First-principles data

transition-state theory with Eckart tunneling on r2SCAN-D4//ωB97X-D3(BJ) gives the gas-phase protolysis SiClI3 + HI → SiI4 + HCl (remark: the same calculation in ωB97M-V missed its lab check on rates) a log10(k_∞/cm³ molecule⁻¹ s⁻¹) at 100 °C of -36.4, a log10(k_∞/cm³ molecule⁻¹ s⁻¹) at 200 °C of -31.5, a log10(k_∞/cm³ molecule⁻¹ s⁻¹) at 300 °C of -28.4 and a log10(k_∞/cm³ molecule⁻¹ s⁻¹) at 400 °C of -26.1.
transition-state theory with Eckart tunneling on PBE0-D3(BJ)//ωB97X-D3(BJ) predicts that MoO2Br2 + CH3CH2OH → MoO2(CH3CH2O)Br + HBr (gas-phase protonolysis) (remark: the same calculation in ωB97M-V missed its lab check on rates) has a log10(k_∞/cm³ molecule⁻¹ s⁻¹) at 100 °C of -18.5, a log10(k_∞/cm³ molecule⁻¹ s⁻¹) at 200 °C of -17.8, a log10(k_∞/cm³ molecule⁻¹ s⁻¹) at 300 °C of -17.3 and a log10(k_∞/cm³ molecule⁻¹ s⁻¹) at 400 °C of -16.9.
transition-state theory with Eckart tunneling on PBE0-D3(BJ)//ωB97X-D3(BJ) gives the gas-phase ligand exchange SiH2(OCH3)2 + SiH4 → 2 SiH3OCH3 (remark: not checked against measurements; part of the path wasn't followed, so the barrier may be higher) a log10(k_∞/cm³ molecule⁻¹ s⁻¹) at 100 °C of -27.4, a log10(k_∞/cm³ molecule⁻¹ s⁻¹) at 200 °C of -24.5, a log10(k_∞/cm³ molecule⁻¹ s⁻¹) at 300 °C of -22.5 and a log10(k_∞/cm³ molecule⁻¹ s⁻¹) at 400 °C of -21.1.
transition-state theory with Eckart tunneling on PW6B95-D3(BJ)//ωB97X-D3(BJ) gives the ReCl4 + CH3Cl abstraction channel of the gas-phase ReCl5 + CH3 reaction (remark: not checked against measurements; strong spin-orbit coupling is left out) a log10(k_∞/cm³ molecule⁻¹ s⁻¹) at 100 °C of -11.7, a log10(k_∞/cm³ molecule⁻¹ s⁻¹) at 200 °C of -11.7, a log10(k_∞/cm³ molecule⁻¹ s⁻¹) at 300 °C of -11.7 and a log10(k_∞/cm³ molecule⁻¹ s⁻¹) at 400 °C of -11.7.
transition-state theory with Eckart tunneling on CCSD(T)//ωB97X-D3(BJ) predicts that Ga(CH3)3 + CH3CH2OH → Ga(CH3CH2O)(CH3)2 + CH4 (gas-phase protonolysis) (remark: the same calculation in ωB97M-V missed its lab check on rates; its basis overbinds saddles with such heavy atoms, so the barrier is probably too low) has a log10(k_∞/cm³ molecule⁻¹ s⁻¹) at 100 °C of -18.8, a log10(k_∞/cm³ molecule⁻¹ s⁻¹) at 200 °C of -18.0, a log10(k_∞/cm³ molecule⁻¹ s⁻¹) at 300 °C of -17.4 and a log10(k_∞/cm³ molecule⁻¹ s⁻¹) at 400 °C of -16.9.
transition-state theory with Eckart tunneling on PW6B95-D3(BJ)//ωB97X-D3(BJ) gives the gas-phase ligand-exchange reaction GeH3CH3 + Al(CH3)3 → GeH2(CH3)2 + AlH(CH3)2 (remark: not checked against measurements) a log10(k_∞/cm³ molecule⁻¹ s⁻¹) at 100 °C of -28.5, a log10(k_∞/cm³ molecule⁻¹ s⁻¹) at 200 °C of -25.6, a log10(k_∞/cm³ molecule⁻¹ s⁻¹) at 300 °C of -23.6 and a log10(k_∞/cm³ molecule⁻¹ s⁻¹) at 400 °C of -22.2.
transition-state theory with Eckart tunneling on PBE0-D3(BJ)//ωB97X-D3(BJ) gives SiH2I2 + HBr → SiHBrI2 + H2 (gas-phase protonolysis) (remark: the same calculation in ωB97M-V missed its lab check on rates) a log10(k_∞/cm³ molecule⁻¹ s⁻¹) at 100 °C of -31.7, a log10(k_∞/cm³ molecule⁻¹ s⁻¹) at 200 °C of -27.7, a log10(k_∞/cm³ molecule⁻¹ s⁻¹) at 300 °C of -25.1 and a log10(k_∞/cm³ molecule⁻¹ s⁻¹) at 400 °C of -23.2.
transition-state theory with Eckart tunneling on ωB97M-V//ωB97X-D3(BJ) predicts that the gas-phase Cp protonolysis RuEtCp(CO)2 + PH3 → Ru(C2H5)(PH2)(CO)2 + CpH (remark: this method missed its lab check on rates) has a log10(k_∞/cm³ molecule⁻¹ s⁻¹) at 100 °C of -36.3, a log10(k_∞/cm³ molecule⁻¹ s⁻¹) at 200 °C of -31.5, a log10(k_∞/cm³ molecule⁻¹ s⁻¹) at 300 °C of -28.4 and a log10(k_∞/cm³ molecule⁻¹ s⁻¹) at 400 °C of -26.1.
transition-state theory with Eckart tunneling on PW6B95-D3(BJ)//ωB97X-D3(BJ) predicts that the gas-phase ligand-exchange reaction Al(C2H5)3 + SiCl(CH3)3 → Al(C2H5)2Cl + Si(CH2CH3)(CH3)3 (remark: not checked against measurements) has a log10(k_∞/cm³ molecule⁻¹ s⁻¹) at 100 °C of -26.6, a log10(k_∞/cm³ molecule⁻¹ s⁻¹) at 200 °C of -24.4, a log10(k_∞/cm³ molecule⁻¹ s⁻¹) at 300 °C of -22.9 and a log10(k_∞/cm³ molecule⁻¹ s⁻¹) at 400 °C of -21.8.
transition-state theory with Eckart tunneling on ωB97M-V//ωB97X-D3(BJ) gives the gas-phase protolysis SiH2Cl2 + CH3C(O)OH → SiHCl2OC(CH3)(O) + H2 (remark: this method missed its lab check on rates) a log10(k_∞/cm³ molecule⁻¹ s⁻¹) at 100 °C of -25.7, a log10(k_∞/cm³ molecule⁻¹ s⁻¹) at 200 °C of -23.6, a log10(k_∞/cm³ molecule⁻¹ s⁻¹) at 300 °C of -22.1 and a log10(k_∞/cm³ molecule⁻¹ s⁻¹) at 400 °C of -21.1.
transition-state theory with Eckart tunneling on ωB97M-V//ωB97X-D3(BJ) predicts that the gas-phase abstraction Rh(EtCp)(chd) + OH → Rh(cyclo[CH2CHCHCHCHCH])(EtCp) + H2O (chd: 1,3-cyclohexadiene) (remark: not checked against measurements; in ωB97M-V at 300 °C it's limited by collisions, so only an upper bound; part of the path wasn't followed, so the barrier may be higher; overstated, as the saddle lies below the reactants) has a log10(k_∞/cm³ molecule⁻¹ s⁻¹) at 100 °C of -9.3, a log10(k_∞/cm³ molecule⁻¹ s⁻¹) at 200 °C of -9.2, a log10(k_∞/cm³ molecule⁻¹ s⁻¹) at 300 °C of -9.2 and a log10(k_∞/cm³ molecule⁻¹ s⁻¹) at 400 °C of -9.2.
transition-state theory with Eckart tunneling on PBE0-D3(BJ)//ωB97X-D3(BJ) gives the protolysis reaction ScBr3(g) + CH3C(O)OH(g) → Sc(CH3C(O)O)Br2(g) + HBr(g) (remark: the same calculation in ωB97M-V missed its lab check on rates; in ωB97M-V at 300 °C it's limited by collisions, so only an upper bound; overstated, as the saddle lies below the reactants) a log10(k_∞/cm³ molecule⁻¹ s⁻¹) at 100 °C of -9.5, a log10(k_∞/cm³ molecule⁻¹ s⁻¹) at 200 °C of -9.5, a log10(k_∞/cm³ molecule⁻¹ s⁻¹) at 300 °C of -9.4 and a log10(k_∞/cm³ molecule⁻¹ s⁻¹) at 400 °C of -9.5.